{"compound": "otherwise H-covered Si(110)", "system": "band of the rock of SiH2 bonded to Ge and Si (mixed with the rock of SiH3 bonded to Si; one mode per cell) at the reacting site after the step Si2H6(g) → Si2H5* + H* (at two bonded surface atoms (bare Ge and bare Ge)), 1.3 nm² cell", "method": "DFT-PBEsol", "remark": "the product may have lower forms; less sure, as it couples to atoms that were held", "harmonic frequency [1/cm]": 305}